## Ru (P63/mmc), (0001)[1-100] shear superimposed on a constant hydrostatic tensile stress of 2 GPa, other stress components relaxed, stress and strain relative to the hydrostatic state
GGA-PBEsol results
shear stress based on instantaneous area at a shear strain γ of 17.5%: 9.83 GPa

## gas-phase reaction Ru(C2H5)Cp(CO)2 + Si(NH2)4 → Ru(NH2)Cp(CO)2 + Si(NH2)3(CH2CH3), second reactant: a molecular model of an amino group; surface modeled: silicon nitride
ωB97M-V//ωB97X-D3(BJ) results
remark: another of the model's groups binds in the highest saddle, which may lie too low
Eckart transmission coefficient for the highest-energy transition state at 100 °C: 1
Eckart transmission coefficient for the highest-energy transition state at 200 °C: 1
Eckart transmission coefficient for the highest-energy transition state at 300 °C: 1
Eckart transmission coefficient for the highest-energy transition state at 400 °C: 1

## monoclinic HfO2 (P21/c), Mo_i defect, spin magnetic moments of 0 and 1 μB in charge states 0 and -1, respectively, metastable in charge state 0
r²SCAN results
remark: a lower electronic state was found; from an extrapolated curve; such values missed their lab check
reorganization energy in charge state -1, from the optimized geometry of charge state 0: 1.27 eV
Huang–Rhys S of the final charge state -1 after a vertical transition at the geometry of charge state 0: 53

## a free-standing (110) film of 6 cation layers cut from tetragonal (P42/nmc) ZrO2, indexed on a 3.6 × 3.6 × 5.2 Å cell, with 1 × (3 O replaced by 2 N) on each face per 26 Å² cell
r2SCAN+rVV10 results
remark: the same calculation in HSE06 missed its lab check; it may have no barrier to the lower form; only metastable; the k-mesh can miss a band edge
ionization energy from the bulk VBM at the surface with the higher vacuum level: 8.28 eV
bulk-referenced ionization potential on the side with the lower vacuum level: 6.56 eV

## a-SiO2 functionalized with OH at 4.1 groups/nm², C atom (in C2H4O; bonded to 3 H and C) of reacted MeCHO (inserted into a surface Si-O bond), coverage 0.69 × 10¹⁴ cm⁻²
r2SCAN ΔSCF on r2SCAN+rVV10 geometries results
remark: not checked against measurements; one small patch, and a learned potential made the glass; the surface is metastable, as it has a lower form; other products may be lower
core-level C 1s binding-energy shift (relative to C bonded to 3 H and C in gaseous MeCHO): -1.01 eV
initial-state part of the C 1s shift (relative to C bonded to 3 H and C in gaseous MeCHO): -0.07 eV
final-state (screening) part of the C 1s shift (relative to C bonded to 3 H and C in gaseous MeCHO): -0.94 eV

## CoMo2B2 (Immm)
PBEsol + Boltzmann transport results
remark: the same calculation in r2SCAN missed its lab check
phonon-limited electrical resistivity along a at 373 K: 25.8 uOhm cm
ρph along the b axis at 373 K: 20.1 uOhm cm
ρph along the c axis at 373 K: 33.2 uOhm cm
phonon-limited electrical resistivity at 373 K, averaged over directions: 25.3 uOhm cm

## S⁻ + Mg channel in DEA to gaseous MgS
B2GP-PLYP-D3(BJ)//ωB97X-D3(BJ) results
remark: not checked against measurements
thermochemical threshold at 0 K: 0.08 eV

## bare Mo(110) versus amorphous Si3N4 with 4.3 NH2 and 4.3 NH per nm², initial uptake of MoCl5 after the inhibitor pinacolborane (100 Pa; a layer with a one-molecule gap in each cell wherever it stays), precursor at 10 Pa
transition-state theory on rev-vdW-DF2//r2SCAN+rVV10 (no better than guessing on published processes) results
remark: this method missed its lab check on sticking probabilities; first steps on ideal surfaces, not a film's selectivity; one patch of a glass that a learned potential made; the slab has a lower form; this approach missed its lab check on selectivity; uptake on Mo(110) is rough; uptake on Si3N4 may be too high
log10 of the relative uptake rate on Mo(110) versus Si3N4 at 250 °C: 0.0
log10 of the relative uptake rate on Mo(110) versus Si3N4 at 400 °C: 0.8
log10 of the relative uptake rate on Mo(110) versus Si3N4 at 550 °C: 1.7

## diamond cubic Si (Fd-3m), O on Si's site, charge -1, 1 unpaired electron, O relaxed off the site, like an interstitial beside a vacancy
r²SCAN results
on-site IFC of O (softest axis): 2.3 eV/Å²
intermediate principal value of the onsite force-constant tensor Φii of the oxygen atom: 4.9 eV/Å²
on-site spring constant k_max of oxygen in the direction of greatest stiffness: 37.8 eV/Å²

## am-Ga2O3, O atom (bonded to 3 Ga; 3.36 Å from the defect) at interstitial H (charge -1; as a hydroxyl; nearest metals Ga at 2.3 Å, Ga at 2.5 Å, Ga at 2.6 Å, Ga at 2.9 Å and Ga at 3.2 Å)
HSE06 on r2SCAN geometries results
remark: such values missed their lab check; a learned potential made the glass; metals trap two of the electrons, and in HSE06 such forms are almost never as stable as charge +1; includes a lasting rearrangement of the glass
¹⁷O QCC (C_Q): 5.88 MHz

## gaseous Mo(O)H⁻, quintet, anion of: hydridooxomolybdenum
ωB97M-V//ωB97X-D3(BJ) results
remark: a ground state's spin is unsure
ΔE_elec(triplet − quintet): 0.08 eV

## gas-phase dissociation SiMe3(OCH2CF3)⁺ → SiMe3 + OCH2CF3⁺ (rearranged)
ωB97M-V//ωB97X-D3(BJ) results
remark: not checked against measurements
dissociation energy at 0 K: 3.59 eV

## SiHCH3 adsorbed on Ru/Si-terminated CsCl-type RuSi(110)
rev-vdW-DF2 results
nearest-neighbour Si_ads–Ru_surf distance: 2.31 Å
shortest bond between an Si atom of the adsorbate and an Si atom of the surface: 2.45 Å
nearest-neighbour H_ads–Ru_surf distance: 1.70 Å
intra-adsorbate C–H bond length: 1.10 Å
intra-adsorbate C–Si bond length: 1.87 Å
intra-adsorbate Si–H bond length: 1.80 Å

## gas-phase dissociation PH(CF3)⁺ (rearranged) → PH⁺ + CF3
ωB97M-V//ωB97X-D3(BJ) results
remark: not checked against measurements
dissociation energy at 0 K: 4.67 eV

## magnesium- and silicon-codoped wurtzite GaN, with 16.7% and 16.7% of cation sites occupied, respectively, fully relaxed Ga32Mg8Si8N48 supercell, one special quasi-random structure
r2SCAN+rVV10 results
N effective coordination number: 3.7
mean bond length around N: 1.904 Å

## isolated Bi adatom on Ag(111)
r2SCAN+rVV10 results
closest Ag separation at the diffusion saddle point (lowest-barrier hop): 2.74 Å
saddle-point height over the outermost atom of the clean surface, lowest-energy hopping path: 2.15 Å
atoms-in-molecules (AIM) charge at the saddle point of the minimum-barrier hop: 0.09 e
magnitude of the adatom's Hirshfeld magnetic moment (spin only) at the easiest hop's transition state: 0.00 Bohr magnetons

## gaseous LaCl3, name: lanthanum trichloride
ωB97M-V//ωB97X-D3(BJ) results
remark: not checked against measurements
adiabatic ionization energy: 10.12 eV
electron affinity (vertical): 1.26 eV
AEA: 1.35 eV
VDE of the anion: 1.48 eV

## gaseous Se(OEt)2, name: diethoxoselenium
ωB97M-V without VV10//ωB97X-D3(BJ) results
remark: not checked against measurements
average static electronic dipole polarizability: 13.4 Å3

## polar orthorhombic ZrO2 (space group 29) with cation-site Y at 6.25% and compensating O vacancies on 1.56% of the O sublattice, (111) film, +1% epitaxial strain, one Zr30Y2O63 SQS supercell
LDA results
remark: not checked against measurements
calculated energy gap (counting any defect levels): 3.36 eV

## cubic dysprosium oxide, B replacing Dy, Wyckoff 8a site, 6-fold coordinated by O, mean neighbour distance 2.28 Å
DD-RSH-CAM results
free-to-bound emission linewidth at 300 K (electron capture in charge state +1): 0.69 eV

## interstitial fluorine in an a-HfO2 stack contacted on both sides by TiN(001) electrodes, distance to the outermost electrode plane 1.7 Å, interface 1, sheet density 8.6×10¹³ cm⁻²
HSE results
remark: one site in one model; includes a wider rearrangement of the stack; not checked against measurements
E_form (EF = electrode Fermi level, μ referenced to molecular F2): -4.13 eV

## Ba-doped monoclinic HfO2 (P21/c) with Ba on 9.38% of cation sites and charge-compensating vacancies on 4.69% of O sites, fully relaxed Hf29Ba3O61 supercell, one special quasi-random structure
r2SCAN+rVV10 results
Ba effective coordination number: 6.2
mean bond length around Ba: 2.564 Å
Hf effective coordination number: 6.3
mean bond length around Hf: 2.118 Å
O effective coordination number: 3.2
mean bond length around O: 2.122 Å

## amorphous oxide with a metal composition of In:Ga:Zn = 4:2:3, O atom (of a hydroxyl; neighbours Zn at 1.94 Å (which has 5 O), In at 2.11 Å (5 O); H at 1.017 Å; 1.02 Å from the defect) at interstitial H (charge +1; as a hydroxyl; nearest metals Zn at 2.3 Å, In at 2.4 Å, Ga at 2.5 Å, Zn at 2.7 Å and In at 3.0 Å)
HSE06 ΔSCF on r2SCAN geometries results
remark: a learned potential made the glass; includes a lasting rearrangement of the glass; without the cell's charged background, about 0.2 eV higher per unit of positive charge
core-electron binding energy shift ΔCEBE of O 1s from the O mean in the defect-free film: 0.62 eV

## SiH4 adsorbed on graphite(0001), coverage 0.77 per nm², intact
r2SCAN+rVV10 results
remark: not checked against measurements
Ead (negative values indicate attraction to the surface): -0.23 eV